Compound & Symmetry & Functional & Result \\
\hline
P4O7S & Pmn2_1 & r2SCAN+rVV10 & atomic volume 13.9 Å^3/atom \\
YGaI & P-3m1 & r2SCAN+rVV10 & atomic volume 28.7 Å^3/atom \\
Na3AgBr4 & Pm-3m & r2SCAN, of the electrons alone, at long wavelengths & optical anisotropy Δn 0.000; refractive index n 1.836 \\
YHg3 & P6_3/mmc & r2SCAN+rVV10, from the Fermi surface & ⟨ħω_p⟩ 5.13 eV \\
Ba2CuS2Br2 & I4/mmm & PBEsol & electron–phonon coupling constant times mean square phonon energy 128 meV²; electron-phonon-coupling-weighted log-average phonon energy 15.2 meV \\
beta-gallium(II) sulfide & P6_3/mmc & r2SCAN+D4 & electron effective mass m* 0.54 m0 \\
LaSbS & Imm2 & r2SCAN & crystallographic density D_x 6.06 g/cc; E_coh 4.96 eV/atom; density of states at the Fermi level 0.037 per eV per atom \\
KCu10Se2 & P4/mmm & phonons alone in r2SCAN, at 300 K & electronic mean free path ℓ at room temperature calculated with r²SCAN 12.8 nm \\